First-principles data

Within HSE, a KZrSe2F(010) slab (P21/m) (t_film = 5.7 Å) is found to have a theoretical Eg of 1.58 eV.